DFT results

Compound & System & Functional & Remark & Result \\
\hline
HfO$_2$(-111) (monoclinic, hydroxylated, terminal OH 2.3/nm², bridging OH 2.3/nm²) & reaction O-H* + RuCp2 → O-Ru(C5H5)* + CpH (RuCp2 = bis(cyclopentadienyl)ruthenium), 1.31 nm² periodic slab model & r2SCAN+rVV10 & not checked against measurements; the reference surface relaxed to a lower form & energy of the adsorbed products relative to the separated reactants 0.55 eV; overall reaction energy, separated reactants to separated products 2.17 eV; overall energy change from isolated reactants to isolated products (with annealing of the surface) 0.76 eV; energy cost of desorbing the volatile by-product 1.62 eV \\
pristine (100) surface of TiN & reaction [C6H5N]H* + Mn(iPr-amd)2 → [C6H5N]Mn(iPr-amd)* + HiPr-amd (Mn(iPr-amd)2 = bis(N,N'-diisopropylacetamidinato)manganese) at a full inhibitor layer of aniline (bound by aniline → C6H6N* + ½ H2; 4.5 per nm²), less one molecule per cell,, 1.78 nm² periodic slab model & r2SCAN+rVV10 & not checked against measurements; the separated products may be too high & overall reaction energy, separated reactants to separated products 1.00 eV \\
amorphous Al2O3 with 7.2 OH per nm² & reaction C5H7O2* + H2O → Hacac + OH* at a full inhibitor layer of acetylacetone (enol) (bound by Hacac + OH* → C5H7O2* + H2O; 3.6 per nm²), 1.11 nm² cell & rev-vdW-DF2//r2SCAN+rVV10 & r2SCAN+rVV10 missed its lab check on layers' densities and losses; one patch of a glass that a learned potential made; the gaseous product is hardly bound there; the slab has a lower form & energy of the adsorbed products relative to the separated reactants 0.42 eV \\
a-SiO$_2$ in the dried state (surface concentration of free OH: 1.4/nm²) with Si sites that are strained and exposed & reaction O-H* + Mo(PhEt)2 → O-Mo(PhEt)(PhEt·H)* (Mo(PhEt)2 = bis(ethylbenzene)molybdenum), 1.45 nm² periodic slab model & rev-vdW-DF2//r2SCAN+rVV10 & not checked against measurements; one patch of a glass that a learned potential made; the slab has a lower form & energy of the adsorbed products relative to the separated reactants -0.44 eV \\
bare W(110) & reaction [C6H6N]* + HfCpCl3 → Cl* + [C6H6N]Hf(C5H5)Cl2* (HfCpCl3 = trichloro(cyclopentadienyl)hafnium) at a full inhibitor layer of aniline (bound by aniline → C6H6N* + ½ H2; 2.7 per nm²), 1.48 nm² cell & r2SCAN+rVV10 & not checked against measurements & energy of the adsorbed products relative to the separated reactants -0.95 eV \\
bare Cu(111) & reaction Ru(PhEt)(Et-chd) → Ru(PhEt)* + Et-chd* (Ru(PhEt)(Et-chd) = (1-ethyl-1,4-cyclohexadiene)(ethylbenzene)ruthenium) at a full inhibitor layer of acetylacetone (enol) (bound by Hacac → C5H7O2* + ½ H2; 2.7 per nm²), 1.48 nm² cell & r2SCAN+rVV10 & not checked against measurements; the inhibitors move aside, over an unknown barrier & energy of the adsorbed products relative to the separated reactants -0.56 eV \\
amorphous MoO$_3$ with 4.1 OH/nm² (model of the native oxide on Mo) & reaction Ru(EtCp)2 → C14H17Ru* + H* (by C-H scission; Ru(EtCp)2 = bis(ethylcyclopentadienyl)ruthenium) at a full inhibitor layer of aniline (bound by aniline + OH* → C6H6N* + H2O; 2.7 per nm²), less one molecule per cell,, 1.46 nm² periodic slab model & HSE06-D3(BJ)//r2SCAN+rVV10 & not checked against measurements; a structure isn't fully relaxed; one patch of a glass that a learned potential made & energy of the adsorbed products relative to the separated reactants -0.25 eV \\
Ru(0001) with a (2×2) overlayer of 0.25 ML O in hcp hollow sites & reaction HfCp(NMe2)3 → C11H22HfN3* + H* (by C-H scission, on the surface's metal atoms; HfCp(NMe2)3 = (cyclopentadienyl)tris(dimethylamido)hafnium), 1.01 nm² periodic slab model & RPBE//r2SCAN+rVV10 & not checked against measurements & reaction energy from the separated reactants to the adsorbed products, with the surface annealed 1.53 eV \\
β-Si$_3$N$_4$(0001) surface terminated with 6.0 Si-H and 6.0 NH groups per nm² & reaction Si-H* + Ru(tmm)(CO)3 → Si-Ru(CO)3(tmm·H)* (Ru(tmm)(CO)3 = tricarbonyl(trimethylenemethane)ruthenium), 1.50 nm² periodic slab model & HSE06-D3(BJ)//r2SCAN+rVV10 & not checked against measurements & energy of the adsorbed products relative to the separated reactants 0.07 eV \\